Calculated properties

Formula & Symmetry & Functional & Remark & Alloy formation enthalpy from the P1 parent compounds AsS5F and AsSe5F [meV/atom] \\
\hline
triclinic AsSe2S3F & P1, no. 1 & rVV10 & doubtful: the cell and its end members may not have kept one structure & 14.89 \\